Simulation summary

Compound; Symmetry; Case; Theory; Result
Ag2ZnSnS4 (silver zinc tin sulfide); P-42m; P-42m ordering, 33% unlike pairs; LAK; density of states within about 0.4 eV of the Fermi energy 0.479 states/eV per atom
Ge6H18F2N2Pd; C2/m; -; HSE06; calculated direct band gap 4.068 eV